Calculated properties

Q: What does r²SCAN give for CaTa₂N₂ (space group R3̄m, #166)?
A: The bulk elastic modulus is 220 GPa.

Q: What does r²SCAN give for Sr₂V₂O₅ (space group P4/mmm, #123)?
A: The calculated E_gap is 0.00 eV.